monoclinic HfO2, Al_Hf–Cu_i complex, charge -1, spin 1/2, about C1 symmetry, nucleus: Cu with 2 O at 1.92 to 1.95 Å, 1 Al at 2.53 Å and 3 Hf at 2.60 to 2.84 Å, part of the defect and with the most spin by DD-PBE0 on HSE06 geometries (remark: this charge is never the stable one) → net spin on the atom (in its Voronoi cell) 0.255 electrons
3C-SiC in F-43m, Mn on Si's site, 3C polytype, charge 0, spin 3/2, about Cs symmetry, nucleus: Si with 4 C at 1.87 to 1.89 Å, 3.12 Å from the atom with the most spin, mean of 2 alike by DD-PBE0 on HSE06 geometries → net spin on the atom (in its Voronoi cell) 0.021 electrons
diamond cubic Si in Fd-3m, S on Si's site next to Zn on Si's site, charge +1, spin 1/2, about Cs symmetry, nucleus: Si with 3 Si at 2.33 to 2.35 Å and 1 Zn at 2.34 Å, 3.97 Å from the atom with the most spin by PBEsol on HSE06 geometries (remark: probably depends on the cell's size) → net spin on the atom (in its Voronoi cell) 0.009 electrons
monoclinic ZrO2, Os_Zr defect, charge -1, spin 1/2, about C1 symmetry, nucleus: Zr with 7 O at 2.06 to 2.26 Å, 3.19 Å from the atom with the most spin by r²SCAN on HSE06 geometries → net spin on the atom (in its Voronoi cell) 0.000 electrons